Calculated properties

wurtzite AlN (P63mc), Al on N's site, net spin 3 μB at charge +1 and 2 μB at charge 0
functional: DFT-HSE06
ε(+/0) − Ev: 3.52 eV
Ec − ε(+/0): 2.07 eV

wurtzite beryllium oxide, Nb substituting for Be (Nb_{Be})
functional: G0W0@r2SCAN + r2SCAN relaxation energies
remark: less sure for a partly filled d or f shell; an unsure finite-size correction; a charge may not be stable; the host's gap may be too narrow; not converged with the cell's size; not checked against measurements
ε(2−/3−) − Ev: 9.53 eV